DFT results

r2SCAN predicts that Na2GaIO6 [P21/c] has a volume of 10.6 Å³/atom.

r2SCAN predicts that SrCuSb [No. 194] has an energy of formation of -0.83 eV/atom.

the study of adsorption in HSE06 (starting from r2SCAN's structures) predicts that the (111) surface of Co7NiSi16 [Fm-3m] (remark: on one of two sides that nearly tie) has an adsorption energy of H by HSE06 of -0.65 eV, an adsorption energy of S by HSE06 of -1.04 eV and an adsorption energy of H less that of S by HSE06 of 0.39 eV.

r2SCAN gives YPbGe [No. 63] an energy of formation of -0.58 eV/atom.